- NiRuY<sub>2</sub> in Fm-3m, neutral vacancy on the yttrium sublattice (V<sub>Y</sub>), relative to the pure elements, supercell of 32 atoms: r2SCAN E<sub>f</sub> 3.93 eV
- CoRu<sub>3</sub>Si<sub>4</sub>Y<sub>2</sub> in P-4m2, neutral antisite cobalt on the ruthenium sublattice (Co<sub>Ru</sub>) (site 3 of 3), relative to the pure elements, supercell of 30 atoms: BEEF-vdW (remark: doubtful: it includes the strain energy of another functional's geometry) E<sub>f</sub> 0.05 eV